Within hybrid DFT (HSE06), Zr₂Au₄Mg₃ (P-3m1) is found to have a N(E) within ~0.2 eV of EF of 0.390 states/eV per atom.

Within DFT (r2SCAN), Hf₄N (Cmce) (at 5 GPa) is found to have a N(E) within ~0.2 eV of EF of 0.485 states/eV per atom.

Within DFT (r2SCAN), PdIn (C2/m) is found to have a N(E) within ~0.2 eV of EF of 0.348 states/eV per atom, an isotropic shear modulus μ (Hill approximation) of 44.02 GPa, a Hill-averaged Young's modulus of 117.5 GPa, a ΔE relative to the CsCl-type structure of -1.62 meV/atom, a Poisson's ratio (Hill) of 0.335 and a polycrystalline P-wave velocity of 4.244 km/s.

AuAl (Cmmm) was studied in DFT-PBEsol, where its N(E) within ~0.2 eV of EF equals 0.206 states/eV per atom and its average vF equals 12.99 10⁵ m/s.